Calculated properties

- Ti₆PdSn (space group P3̄): optB86b-vdW (remark: doubtful: it includes the strain energy of another functional's geometry) energy relative to the Pm-3 order -23.91 meV/atom
- V6NiP (space group P-3): r2SCAN+rVV10 (remark: doubtful: it includes the strain energy of another functional's geometry) energy relative to the Pm-3 order -20.87 meV/atom